DFT results

HSE06 run on alpha-aluminum oxide, interstitial gold atom (Au_i), in its lowest form at each charge (remark: not checked against measurements) finished: relaxation volume for q = +1, E_F at the VBM = 24.1 Å3, relaxation volume for q = +1, E_F at the CBM = 32.3 Å3, biaxial strain coefficient of the formation energy ((001) plane, tensile strain positive) in charge state +1, Fermi energy at the valence-band maximum = -379 meV/%, dE_f/dε for uniaxial stress ∥ [100] (ε > 0 in tension, q = +1, E_F = E_VBM, min. over orientations) = -161 meV/%, maximum strain derivative of the defect formation energy over orientations, uniaxial tension along [100], charge state +1, Fermi level at the VBM = -117 meV/%
r²SCAN run on 3C-SiC in F-43m, interstitial Mo, in the lowest form on its migration path (remark: not checked against measurements) finished: Ω_rel at q = 0 = 19.1 Å3
r²SCAN run on w-aluminum nitride, complex of a substitutional carbon impurity at the nitrogen site and a substitutional magnesium impurity at the aluminum site (C_N–Mg_Al), in its lowest form at each charge (remark: the spin is unsure; not checked against measurements) finished: Ω_rel at q = 0 = 8.6 Å3, biaxial strain coefficient of the formation energy, (001) plane, tensile strain positive, charge state q = 0 = -237 meV/%, strain sensitivity of the defect formation energy under [100] uniaxial tensile stress, signed minimum over orientations (q = 0) = -106 meV/%, strain derivative of the defect formation energy for uniaxial stress along [100] (tensile strain positive), charge state 0, maximum over defect orientations = -42 meV/%